MnCo3 (P-6m2)
functional: r2SCAN meta-GGA
remark: doubtful
atomic volume: 12 Å³ per atom

Mn2IrCo2PtAl2 (P-4m2, tetragonal), ruthenium atom occupying a cobalt lattice site (site 1 of 2), 1 of 8 replaced
functional: PBEsol+DMFT
largest long-lived d-shell local moment in the paramagnetic state: 3.591 Bohr magnetons
largest equal-time local magnetic moment of any d shell: 3.748 Bohr magnetons

WMoSeTe3 (Pmm2, orthorhombic)
functional: rVV10
calculated width of the largest electronic gap close to E_F: 0.698 eV
calculated HOMO-LUMO gap: 0.698 eV

Sr3Pt4Ge2 (C2/m, monoclinic)
functional: HSEsol
DOS within ~0.2 eV of E_F: 0.338 states/eV per atom

Pd3In (P63/mmc)
functional: PBEsol+DMFT
largest long-lived d-shell local moment in the paramagnetic state: 0.019 Bohr magnetons
largest equal-time local magnetic moment of any d shell: 0.669 Bohr magnetons
m*/m_band: 1.038

La6In2O (Fm-3m, cubic), neutral vacant indium site, simulation box of 36 atoms
functional: MS1
DOS within ~0.4 eV of E_F: 1.063 states/eV per atom

WPt14Pd (P4/mmm, tetragonal), neutral vacant platinum site (site 4 of 5), 32-atom supercell, referenced to the pure elements
functional: DFT-LDA
remark: doubtful: it includes the strain energy of another functional's geometry
energy of formation: 2.0 eV

Ga8As3Sb5 (P1, triclinic)
functional: r2SCAN meta-GGA
DOS within ~0.4 eV of E_F: 0.036 states/eV per atom

Ti3Ta2NbRu6 (P4mm, tetragonal), neutral vacant titanium site (site 1 of 3), simulation box of 24 atoms
functional: DFT (PBEsol)
DOS within ~0.4 eV of E_F: 0.593 states/eV per atom

Ca2AlSi (Amm2)
functional: DFT (PBEsol)
remark: without LO-TO splitting
top zone-centre optical mode: 349 1/cm

TaNbMnRu3 (I4/mmm, tetragonal)
functional: r2SCAN meta-GGA
DOS within ~0.4 eV of E_F: 0.478 states/eV per atom
DOS spin polarization near E_F: 10.41 %
largest atomic spin magnetic moment: 4.005 Bohr magnetons
mixing energy relative to Ta2MnRu3 and Nb2MnRu3 in the P4/mmm structure: -0.067 meV per atom

SrAu2ZnGa (I-4m2, tetragonal)
functional: r²SCAN+D4
DOS within ~0.2 eV of E_F: 0.434 states/eV per atom

Ti5Pt5Ge3Si2 (R3m, rhombohedral)
functional: PBEsol+DMFT
largest long-lived d-shell local moment in the paramagnetic state: 0.067 Bohr magnetons
largest equal-time local magnetic moment of any d shell: 1.563 Bohr magnetons

RuB2 (Pmmn)
functional: MS0
DOS within ~0.2 eV of E_F: 0.180 states/eV per atom

Pt2SSe3 (Cm, monoclinic), two-dimensional crystal, 2 monolayers
functional: rVV10
remark: doubtful
E_vac − E_VBM: 5.5 eV

Sc5SiSe3S (Cm, monoclinic)
functional: HSE06 hybrid DFT
calculated band-gap energy: 0.0 eV

CaCoF4 (I41/a), (001) surface, 10.9 Å film
functional: DFT (PBEsol)
E_vac − E_VBM: 5.2 eV

Zn2STe (P3m1), neutral Te vacancy (site 2 of 4), 48-atom cell
functional: HSE06 hybrid DFT
calculated width of the largest electronic gap close to E_F: 1.048 eV
calculated HOMO-LUMO gap: 1.048 eV
measured: undoped ZnS0.5Te0.5 (alloy): band gap = 2.36 eV

Rh2WO6 (P4_2/mnm, tetragonal), (001) facet, 9.0 Å thin film
functional: r²SCAN+SOC
conduction band minimum below the vacuum level: 4.2 eV

A15 Nb3Si (Pm-3n), Au substituting for Si, 1 in 8
functional: r²SCAN-L
remark: doubtful: it includes the strain energy of another functional's geometry
substitutional energy: 1.1 eV

FeNiZn2 (P4mm, tetragonal)
functional: HSE06 hybrid DFT
DOS within ~0.4 eV of E_F: 0.281 states/eV per atom
DOS spin polarization near E_F: -32.41 %
largest atomic spin magnetic moment: 3.129 Bohr magnetons

SrPdAuSn2 (Cmme, orthorhombic), bismuth atom occupying a tin lattice site (4-fold site), 1 of 12 replaced
functional: DFT (PBEsol)
DOS within ~0.4 eV of E_F: 0.436 states/eV per atom

RuCoNiCu2Al5 (Amm2, orthorhombic)
functional: PBEsol+DMFT
calculated band-gap energy: 0.0 eV

Y5HfN6 (C2/m)
functional: DFT (PBEsol)
lowest zone-centre optic mode frequency (negative when imaginary): 129.2 1/cm